First-principles data

Compound  System  Method  Remark  Mean electronic dielectric constant
Yb-doped monoclinic HfO₂ (P21/c) with Yb on 18.8% of cation sites and charge-compensating vacancies on 4.69% of O sites  stress-free, Hf₂₆Yb₆O₆₁ SQS supercell, one configuration  r²SCAN+rVV10  not checked against measurements  4.39
polar orthorhombic HfO₂ (space group 29) with a cation-site Zr fraction of 75%  stress-free, Zr₂₄Hf₈O₆₄ SQS supercell, one configuration  DFT-LDA  not checked against measurements  5.42